Simulation summary

Calculations on ZrNi₅B₂ (Immm, No. 71) with DFT (LDA) yield a D(E) averaged from about 0.2 eV below to about 0.2 eV above EF of 0.429 states/eV per atom. Calculations on PtPd₃ (112̄0) (P6̄m2, No. 187) (8.2 Å thick layer) with DFT-PBEsol (remark: doubtful) yield a D(E) averaged from about 0.2 eV below to about 0.2 eV above EF of 2.197 states/eV per atom.